| Crystal | Symmetry | Theory | Eg (r2SCAN, no SOC) [eV] |
|---|---|---|---|
| Sr4PS2Cl | #139 | DFT-r2SCAN | 1.50 |